Computed values

monoclinic iron vanadate (FeVO4) [Cc]
functional: HSE06 hybrid DFT
HSE06-calculated average altermagnetic (AM) splitting of opposite-spin bands: 0.113 eV

tetragonal SnTcO4 [I41md]
functional: HSE06 hybrid DFT
HSE06-calculated average altermagnetic (AM) splitting of opposite-spin bands: 0.146 eV

tetragonal Fe2O(PO4) [I41md]
functional: a study of an altermagnet's splitting in HSE06 (with r2SCAN+U's k-mesh correction)
remark: from a coarse k-mesh
HSE06-calculated average altermagnetic (AM) splitting of opposite-spin bands: 0.296 eV

tetragonal CrNb2O6 [P42/mnm]
functional: a test of r2SCAN+U's magnetic order (no splitting calculated)
HSE06-calculated average altermagnetic (AM) splitting of opposite-spin bands: 0.000 eV

VTe2 [Pnnm]
functional: a test of r2SCAN+rVV10's magnetic order (no splitting calculated)
remark: not an altermagnet
HSE06-calculated average altermagnetic (AM) splitting of opposite-spin bands: 0.000 eV

ZnFe2F8 [P-4]
functional: a study of an altermagnet's splitting in HSE06 (with r2SCAN+U's k-mesh correction)
remark: from a coarse k-mesh
HSE06-calculated average altermagnetic (AM) splitting of opposite-spin bands: 0.044 eV

MgCrS2 [C2/c]
functional: a test of r2SCAN's magnetic order (no splitting calculated)
HSE06-calculated average altermagnetic (AM) splitting of opposite-spin bands: 0.000 eV

rhombohedral LaCuO3 [R-3c]
functional: HSE06 hybrid DFT
HSE06-calculated average altermagnetic (AM) splitting of opposite-spin bands: 0.037 eV

BaMnRuH6 [P63mc]
functional: HSE06 hybrid DFT
HSE06-calculated average altermagnetic (AM) splitting of opposite-spin bands: 0.004 eV

monoclinic Mn2VO5 [C2/c]
functional: HSE06 hybrid DFT
HSE06-calculated average altermagnetic (AM) splitting of opposite-spin bands: 0.084 eV

tetragonal TiTcO4 [I-4m2]
functional: a test of r2SCAN+U's magnetic order (no splitting calculated)
remark: not an altermagnet
HSE06-calculated average altermagnetic (AM) splitting of opposite-spin bands: 0.000 eV

tetragonal TaMoO4 [I41md]
functional: HSE06 hybrid DFT
HSE06-calculated average altermagnetic (AM) splitting of opposite-spin bands: 0.102 eV

tetragonal manganese dioxide (MnO2) [I4/m]
functional: a study of an altermagnet's splitting in HSE06 (with r2SCAN's k-mesh correction)
remark: from a coarse k-mesh
HSE06-calculated average altermagnetic (AM) splitting of opposite-spin bands: 0.083 eV

orthorhombic LaMoO3 [Pnma]
functional: a study of an altermagnet's splitting in HSE06 (with r2SCAN+U's k-mesh correction)
remark: from a coarse k-mesh
HSE06-calculated average altermagnetic (AM) splitting of opposite-spin bands: 0.011 eV

tetragonal ZnNi2O4 [I41/amd]
functional: a test of r2SCAN+U's magnetic order (no splitting calculated)
remark: not an altermagnet, but too close in energy to one to be ranked
HSE06-calculated average altermagnetic (AM) splitting of opposite-spin bands: 0.000 eV

tetragonal Bi2Mn2O3S2 [I4/mmm]
functional: HSE06 hybrid DFT
HSE06-calculated average altermagnetic (AM) splitting of opposite-spin bands: 0.575 eV

NH4CrCl3 [Cc]
functional: a study of an altermagnet's splitting in HSE06 (with r2SCAN+rVV10's k-mesh correction)
remark: from a coarse k-mesh
HSE06-calculated average altermagnetic (AM) splitting of opposite-spin bands: 0.094 eV

tetragonal chromium(II) iodide (CrI2) [I41/amd]
functional: a study of an altermagnet's splitting in HSE06 (with r2SCAN+rVV10's k-mesh correction)
remark: from a coarse k-mesh
HSE06-calculated average altermagnetic (AM) splitting of opposite-spin bands: 0.028 eV

CuMnO2 [C2/c]
functional: a test of r2SCAN+U's magnetic order (no splitting calculated)
remark: not an altermagnet
HSE06-calculated average altermagnetic (AM) splitting of opposite-spin bands: 0.000 eV

monoclinic copper tungstate (CuWO4) [P2/c]
functional: a test of r2SCAN+U's magnetic order (no splitting calculated)
remark: not an altermagnet
HSE06-calculated average altermagnetic (AM) splitting of opposite-spin bands: 0.000 eV

monoclinic Ba2VO4 [P21/c]
functional: a test of r2SCAN+U's magnetic order (no splitting calculated)
HSE06-calculated average altermagnetic (AM) splitting of opposite-spin bands: 0.000 eV

orthorhombic InVI3 [Pnma]
functional: a test of r2SCAN+U+rVV10's magnetic order (no splitting calculated)
remark: not an altermagnet
HSE06-calculated average altermagnetic (AM) splitting of opposite-spin bands: 0.000 eV

orthorhombic rubidium tetrafluoroferrate(III) (RbFeF4) [Pmmn]
functional: a test of r2SCAN+U's magnetic order (no splitting calculated)
HSE06-calculated average altermagnetic (AM) splitting of opposite-spin bands: 0.000 eV

orthorhombic TiVO4 [C2221]
functional: a test of r2SCAN+U's magnetic order (no splitting calculated)
remark: not an altermagnet
HSE06-calculated average altermagnetic (AM) splitting of opposite-spin bands: 0.000 eV

YTi2O5 [C2/c]
functional: HSE06 hybrid DFT
HSE06-calculated average altermagnetic (AM) splitting of opposite-spin bands: 0.025 eV

BaV10O17 [C2/c]
functional: a test of r2SCAN+U's magnetic order (no splitting calculated)
remark: not an altermagnet
HSE06-calculated average altermagnetic (AM) splitting of opposite-spin bands: 0.000 eV

monoclinic BaCa2LaMnFeNb2O12 [Cc]
functional: HSE06 hybrid DFT
HSE06-calculated average altermagnetic (AM) splitting of opposite-spin bands: 0.100 eV

FeO [P21/c]
functional: a test of r2SCAN's magnetic order (no splitting calculated)
HSE06-calculated average altermagnetic (AM) splitting of opposite-spin bands: 0.000 eV

orthorhombic Mn3Te2Cl4 [Pnnm]
functional: a study of an altermagnet's splitting in HSE06 (with r2SCAN+rVV10's k-mesh correction)
remark: from a coarse k-mesh
HSE06-calculated average altermagnetic (AM) splitting of opposite-spin bands: 0.114 eV

BiRuO4 [P2/c]
functional: a test of r2SCAN's magnetic order (no splitting calculated)
remark: not an altermagnet
HSE06-calculated average altermagnetic (AM) splitting of opposite-spin bands: 0.000 eV

tetragonal Ti3Tc2O10 [I41md]
functional: HSE06 hybrid DFT
HSE06-calculated average altermagnetic (AM) splitting of opposite-spin bands: 0.036 eV

tetragonal AlV2O4 [I41/amd]
functional: HSE06 hybrid DFT
HSE06-calculated average altermagnetic (AM) splitting of opposite-spin bands: 0.227 eV